Computed values

rMGGAC gives CsFeCl4 (space group Pnma) a maximum local spin moment of 4.018 μ_B.